First-principles data

Within PBE, K8Sb5P (Cm, No. 8) is found to have a formation energy of -0.41 eV/atom.

In2Si2O7 (C2/m) was studied in MACE-MPA-0+D3(BJ) (machine-learned potential), where its formation energy equals -2.48 eV/atom.

Ge3Hf2SiN8 (C2, No. 5) was studied in LAK (remark: doubtful: it includes the strain energy of another functional's geometry), where its formation energy equals -0.75 eV/atom.

GaCu2Sr (R-3m, No. 166) was studied in r²SCAN (remark: doubtful: it includes the strain energy of another functional's geometry), where its formation energy equals -0.28 eV/atom.

Ga2Sc (Fd-3m, No. 227) was studied in PET-OMAD-S (machine-learned potential), where its formation energy equals -0.55 eV/atom.

Within LAK, SnBaPCl (R3m, No. 160) (remark: doubtful: it includes the strain energy of another functional's geometry) is found to have a formation energy of -1.31 eV/atom.

Within PBEsol, Pb2Au4Zr3 (P-62m, No. 189) is found to have a formation energy of -0.30 eV/atom.

Co3Ti3Si2Ge (P-6, No. 174) was studied in PBE, where its formation energy equals -0.73 eV/atom.

Within PBE, Ca2NI (R-3m, No. 166) (remark: doubtful: it includes the strain energy of another functional's geometry) is found to have a formation energy of -1.21 eV/atom.

Within PBE+D3(BJ), a sheet of Bi2Sb2Te5Se (remark: doubtful: it includes the strain energy of another functional's geometry) is found to have a formation energy of -0.11 eV/atom.

FeNi2Co (P4/mmm, No. 123) was studied in r²SCAN (remark: doubtful: it includes the strain energy of another functional's geometry), where its formation energy equals -0.11 eV/atom.

Al3P2As (Imm2, No. 44) was studied in PET-OMat-S (machine-learned potential), where its formation energy equals -0.58 eV/atom.